We ran harmonic transition-state theory on r2SCAN+rVV10//rev-vdW-DF2 on the reaction H2* → 2 H* on Si-terminated MnP-type RhSi(011) (axes b < a < c) precovered with 15.2 H per nm² (1.58 nm² surface supercell) (remark: the same calculation in rev-vdW-DF2 missed its lab check on clean surfaces' barriers; any barrier to entering the layer is left out) and found that its log10 of the unblocked reaction probability per gas-surface encounter at 300 °C (no blocking by the layer) is -3.2.
When an individual iridium atom adsorbed on the (111) surface of gold under an equibiaxial compressive strain of 1.5% is calculated with transition-state theory on PBEsol with r2SCAN+rVV10's prefactor (remark: not checked against measurements; functionals disagree on its spin; only a scale, as the barrier is under 3 kT), the hopping rate per path in the easiest direction at 400 °C is 1.9e+11 s⁻¹.
We ran DD-PBE0 on r2SCAN geometries on an extra Ge atom in amorphous SiOₓ with x = 1.5 (mean over cells' lowest sites) (remark: not checked against measurements; the glass is a bond-switching model; charge or spin leaves the guest in some cells) and found that its (2+/1+) level relative to the valence band maximum is 1.05 eV and its (1+/0) level relative to the valence band maximum is 1.78 eV.
When a Si dangling bond (backed by three O) near the interface of SiO2 on Si0.75Ge0.25(001) strained to Si (3.6 Å into the amorphous SiO2 from interface 2, total charge 0, reaction: Si• + H2O → Si-OH + H) is calculated with r2SCAN+rVV10 (remark: one path at one site in one model; the bonds that change differ from those named; the released atom ends up bonded, not free; more than one step, with one saddle converged; not checked against measurements), the transition-state energy relative to the isolated neutral dangling bond and gas-phase H₂O is -0.12 eV.
When the reaction AlH3(N(CH3)3)* → AlH2(N(CH3)3)* + H* on Al-terminated RuAl(100) precovered with 1.9 chd per nm² (1.61 nm² cell, chd: 1,3-cyclohexadiene) is calculated with optB88-vdW//rev-vdW-DF2 (remark: the same calculation in rev-vdW-DF2 missed its lab check on clean surfaces' barriers), the reaction barrier measured from the adsorbed reactant is 0.74 eV and the energy of the activated complex relative to the reactant in the gas phase is -1.58 eV.
We ran HSE06 on r2SCAN geometries on an O atom (bonded to 1 In and 3 Zn at 1.95 to 2.08 Å) in In-Ga-Zn oxide (amorphous, 1:1:4 metal atomic ratio) (quenched, defect-free, sample ID 5) (remark: such values missed their lab check; a learned potential made the glass) and found that its C_Q(¹⁷O) is -2.35 MHz.
When the splitting of Ge(OH)₃-OSiH₃ (model cluster for the oxide of SiGe) at its Ge–O bond with HF₂⁻ as the etchant in aqueous medium (explicit solvation by 4 further H2O, 1 mol dm⁻³ etchant, by an associative mechanism) is calculated with r2SCAN-D4/SMD//B3LYP-D4 (remark: this method missed its lab check), the relative Gibbs energy of the pre-reactive complex (25 °C, separated reactants as zero) is -2.7 kJ/mol, the relative Gibbs energy of TS1 (Ge-F formation, 25 °C, separated reactants taken as zero) is 22.8 kJ/mol, the ΔG_IM relative to the sum of the isolated reactants (adduct intermediate, T = 25 °C) is -3.5 kJ/mol, the G_rel of transition state 2 (H transfer and Ge–O bond rupture, 25 °C, zero at the isolated reactants) is 30.4 kJ/mol and the ΔG_PC relative to isolated reactants (T = 25 °C) is -15.0 kJ/mol.
When the N-N pair (N_O–N_O) in cubic Y₂O₃ (charge +1, spin 1/2, about C2 symmetry, nucleus: O with 4 Y at 2.21 to 2.34 Å, 3.07 Å from the atom with the most spin, mean of 2 alike) is calculated with HSE06, the smallest-magnitude principal value of the ¹⁷O hyperfine tensor is 0.23 MHz, the ¹⁷O HFC principal value A_ii (second largest in magnitude) is 0.71 MHz, the principal component of A(¹⁷O) with the largest absolute value is 0.85 MHz and the core contribution to the ¹⁷O Fermi contact term is -0.09 MHz.
When a Ga atom (bonded to 5 O at 1.88 to 2.04 Å) in amorphous Ga-Zn oxide (Ga:Zn = 5:1) (defect-free, quenched sample 5) is calculated with HSE06 on r2SCAN geometries (remark: such values missed their lab check; a learned potential made the glass), the C_Q(⁷¹Ga) is 14.3 MHz.
We ran r2SCAN on substitutional Co on Ni sites at the (101) twin boundary of MnP-type NiSi (Γ = 1/1.01 atoms/nm²) (remark: not checked against measurements) and found that its solute segregation energy to the energetically preferred site from a substitutional site in bulk NiSi (negative if bound) is 0.08 eV.
When the Mg-H pair (Mg_Hf–Hᵢ) in m-HfO₂ (spin state with total moment 1 μB for defect charge -2 and 0 μB for defect charge -3, metastable form of the defect at charge -2) is calculated with DD-r2SCAN (remark: one charge is never the lowest (negative U); the pair isn't bound at some charges; the host also self-traps holes; such values missed their lab check), the vertical emission energy for radiative capture of a hole by the defect in charge state -3 is 1.81 eV.
We ran transition-state theory with Eckart tunneling on r2SCAN-D4//ωB97X-D3(BJ) on the gas-phase proton-transfer reaction AlF₃ + HBr → AlBrF₂ + HF (remark: the same calculation in ωB97M-V missed its lab check on rates; overstated, as the saddle lies below the reactants) and found that its log₁₀[k_∞(100 °C)/(cm³ molec⁻¹ s⁻¹)] is -12.7, its log₁₀[k_∞(200 °C)/(cm³ molec⁻¹ s⁻¹)] is -11.8, its log₁₀[k_∞(300 °C)/(cm³ molec⁻¹ s⁻¹)] is -11.2 and its log₁₀[k_∞(400 °C)/(cm³ molec⁻¹ s⁻¹)] is -10.9.
We ran r2SCAN with a full core hole on an O atom (neighbours Ga at 1.94 Å (which has 4 O), Zn at 1.96 Å (4 O), Zn at 1.97 Å (4 O), Zn at 2.01 Å (3 O); 2.57 Å from the defect) at an O vacancy (charge +2; the missing O was bonded to 4 Zn; nearest metals Zn at 2.4 Å, Zn at 2.8 Å, Zn at 3.0 Å, Zn at 3.1 Å and Ga at 3.6 Å) in In-Ga-Zn oxide (amorphous, 1:3:6 metal atomic ratio) (broadening = 1 eV, energy calibrated to expt. ZnO peak) (remark: not checked against measurements; a learned potential made the glass; includes a lasting rearrangement of the glass) and found that its X-ray absorption cross-section σ at O K-edge peak 1 of 4 is 1.09 Mb, its oxygen K-edge photoabsorption cross section at peak 2 of 4 is 0.98 Mb, its photoabsorption cross-section σ at the 3rd of 4 O K-edge peaks is 0.97 Mb and its O K-edge XAS intensity at the top of peak 4 of 4 (as a cross section) is 0.46 Mb.
When an O atom (neighbours Zn at 1.95 Å (which has 4 O), Zn at 1.99 Å (3 O), In at 2.11 Å (5 O), In at 2.34 Å (6 O); 2.7 Å from the defect) at an O vacancy holding two H (charge 0; as two H on metals; the missing O was bonded to 1 In and 3 Zn; nearest metals Zn at 1.9 Å, Zn at 2.0 Å, In at 2.1 Å, Zn at 2.7 Å and Zn at 2.9 Å) in amorphous In-Zn mixed oxide with a molar In-to-Zn ratio of 1:2 is calculated with HSE06 ΔSCF on r2SCAN geometries (remark: not checked against measurements; a learned potential made the glass), the O 1s core-level binding energy shift relative to the O average in the defect-free film is 0.64 eV.
When a 2-atom Mn cluster on α-cristobalite SiO2(101) with 4.9 F per nm² is calculated with r2SCAN+rVV10 (remark: this method missed its lab check; reactions weren't searched for, so a lower one may exist), the energy of the surface-bond-breaking configuration relative to the lowest-energy intact configuration is -0.78 eV.
We ran HSE06 on r2SCAN+rVV10 geometries on a free-standing (100) film of 6 cation layers cut from antipolar orthorhombic (Pbca) Hf0.5Zr0.5O2 (indexed on a 10.0 × 5.2 × 5.1 Å cell, Hf and Zr in alternate planes, with 1 × (3 O replaced by 2 N) on each face per 27 Å² cell) (remark: not checked against measurements; the k-mesh can miss a band edge) and found that its bulk-based electron affinity of the surface with the higher vacuum level is 2.60 eV and its electron affinity E_vac − E_C (bulk E_C, lower of the two faces' vacuum levels) is 1.15 eV.
When EtSH adsorbed on GaN(10-10), with one OH on each top Ga and one H on each top N (molecular adsorption, coverage 1.01 nm⁻²) is calculated with HSE06-D3//r2SCAN+rVV10 (remark: not checked against measurements), the adsorption energy (negative if bound) is -0.55 eV.
We ran rev-vdW-DF2//r2SCAN+rVV10 on the reaction O-H* + HfCp(NMe2)3 → O-Hf(C5H5)(NMe2)2* + HNMe2 (first ligand exchange) on a-InGaZnO₄ slab with a surface OH concentration of 6.9 per nm² (1.16 nm² surface cell) (remark: r2SCAN+rVV10 missed its lab check on barriers; a barrierless path may exist; a higher saddle may lie on the way; one patch of a glass that a learned potential made) and found that its E(TS) − E(adsorbed reactants) is 1.18 eV, its energy of the activated complex with the isolated reactants taken as zero is -1.05 eV, its reverse barrier from the adsorbed products is 0.91 eV and its overall E_a (max. rise from any state to a later state, incl. desorption) is 1.18 eV.
We ran r2SCAN on HSE06 geometries on the Y-O pair (Y_Al–Oᵢ) in corundum (Al₂O₃) (charge +2, spin 1, about C1 symmetry, nucleus: O with 1 O at 1.38 Å and 3 Al at 1.88 to 2.04 Å, 5.26 Å from the atom with the most spin) and found that its nuclear quadrupole coupling constant of ¹⁷O is -16.2 MHz and its Voronoi atomic spin population ρ is 0.062 electrons.
We ran transition-state theory on RPBE with r2SCAN+rVV10's prefactor on a single Ir adatom on Ag(100) (remark: the same calculation in r2SCAN+rVV10 missed its lab check on barriers; functionals disagree on its spin) and found that its hopping rate per path in the easiest direction at 25 °C is 6.7e-07 s⁻¹, its hopping rate per path in the easiest direction at 100 °C is 0.0038 s⁻¹, its hopping rate per path in the easiest direction at 250 °C is 74 s⁻¹ and its hopping rate per path in the easiest direction at 400 °C is 18000 s⁻¹.
We ran RPBE//r2SCAN+rVV10 on the reaction CrCl2* + F* → Cr vacancy + CrFCl2(g) at a top Cr atom (originally bonded to 5 F) on CrF₃(011̄2) (5-fold-coordinated site) (surface unit cell of 1.27 nm²) (remark: not checked against measurements; a state may be metastable; includes a rearrangement of the surface) and found that its E_des of the etch product is 2.41 eV.
We ran LAK on r2SCAN geometries on an O atom (neighbours In at 2.08 Å (which has 5 O), In at 2.16 Å (5 O), In at 2.23 Å (5 O), In at 2.24 Å (4 O); 2.61 Å from the defect) at an O vacancy (charge 0; the missing O was bonded to 4 In; nearest metals In at 1.7 Å, In at 2.0 Å, In at 2.3 Å, In at 2.7 Å and In at 3.4 Å) in amorphous In₂O₃ (a-In₂O₃) (remark: such values missed their lab check; a learned potential made the glass) and found that its C_Q(¹⁷O) is -1.65 MHz and its EFG tensor asymmetry is 0.48.
We ran LDA on antiparallel bilayer GeI₂ sliding from AbC AcB to AbC BaC stacking (site order: bottom to top, uppercase = anion) (remark: not checked against measurements) and found that its a (constrained to the monolayer lattice constant a_ML) is 4.137 Å, its shift in the vacuum electrostatic potential step, Δ(V_above − V_below) is -23.4 mV, its out-of-plane 2D switchable polarisation (magnitude of ΔP_z/2) is 0.103 pC/m, its energy barrier for interlayer sliding is 17.58 meV per unit cell, its interlayer sliding barrier per unit area is 1.186 meV Å⁻² and its τ_max for interlayer sliding is 255 MPa.
We ran r2SCAN+rVV10 on the band of the bend of SiH bonded to Ge and two Si (2 modes per cell) at the reacting site after the step Ge2H6(g) → Ge2H5* + H* (at the two atoms of one dimer (bare Si and bare Ge)) on otherwise hydrogen-saturated 2×1 silicon (001) surface (2.4 nm² supercell) (remark: not checked against measurements; the product may have lower forms) and found that its IR intensity per cell with the field normal to the surface is 3.6 km/mol.